Computed values

SrAgAl2 (R3m) was studied in r²SCAN, where its formation energy from the elements equals -0.24 eV atom⁻¹.

tetragonal NbPdAu (I4mm, tetragonal) was studied in r²SCAN, where its formation energy from the elements equals -0.25 eV atom⁻¹.

Within r²SCAN+rVV10, trigonal CsNaPuCl6 (P-31c, trigonal) is found to have a formation energy from the elements of -2.21 eV atom⁻¹.

tetragonal EuNi2P2 (I4/mmm, tetragonal) was studied in r²SCAN, where its formation energy from the elements equals -0.97 eV atom⁻¹.